α-quartz SiO2(10-10) with a vicinal silanol density of 7.6 nm⁻², etch step (*O)SiF3 + HCl(g) → *OH + SiClF3(g) (HCl breaking the last Si-O back bond; once the site has reacted with 2 HF), 1.31 nm² cell
functional: r2SCAN+rVV10
remark: not checked against measurements
reactant adsorption energy (negative if bound): -0.44 eV
E_rxn (non-interacting products minus non-interacting reactants): 0.33 eV
E(adsorbed products) − E(separated reactants): 0.01 eV
E_des of the gaseous product: 0.32 eV